Simulation summary

HSE06 run on TaVMo2 (space group Cmmm) (remark: without LO-TO splitting) finished: highest phonon wavenumber at q = 0 (without LO–TO splitting) = 265 1/cm
PET-OMAD-S (machine-learned potential) run on B2 PdCu (space group Pm-3m), -1% biaxial strain in the (111) plane finished: strain energy = 2.842 meV/atom, average in-plane normal stress (+ tensile, − compressive) = -3.568 GPa
GW (G0W0@PBEsol) run on GaAl2As2Sb (space group I-4m2, no. 119), under uniaxial strain of +2.25% in the [100] direction, other dimensions fixed finished: computed energy gap = 1.5 eV
PET-OMat-S (machine-learned potential) run on ScRhGa5 (space group P4/mmm, no. 123) finished: B_0 = 89 GPa
MS0 run on WTaMoRu (space group P4mm) finished: E_form = -0.1 eV/atom
r2SCAN run on HfNbSi (space group Ima2), on the lattice of HfWSi finished: ρ(300 K) = 25 μΩ·cm
PBEsol run on Sr2Sc2O5 (space group C2/m, no. 12), at 5 GPa finished: cell volume per atom = 13 A^3/atom
r2SCAN run on Ga2Al2N3P (space group Cmm2, no. 35), (001)-plane biaxial strain: +1.5% finished: distance from phosphorus to the furthest atom in its first coordination sphere = 2.233 Å, lattice strain Δd/d_0 of the (001) planes = -1.593 %
r2SCAN run on L21 ScCu2In, +2% (001) biaxial strain, out-of-plane dimension fixed finished: electronic density of states near the Fermi level (within about 0.2 eV) = 0.362 states/eV per atom, mean Fermi velocity ⟨v_F⟩ = 6.169 10⁵ m/s, strain energy = 9.145 meV/atom, average in-plane normal stress (+ tensile, − compressive) = 4.274 GPa
LDA run on V2CGe (space group P63/mmc) (remark: doubtful: it includes the strain energy of another functional's geometry) finished: E_form = -0.6 eV/atom
HISS run on NbMo4Si (space group Amm2) finished: lowest optical phonon frequency at Γ (imaginary shown as negative) = 121.5 1/cm
HSE06 run on Li2YSbTeSe3 (space group Pm, no. 6) finished: computed energy gap = 1.5 eV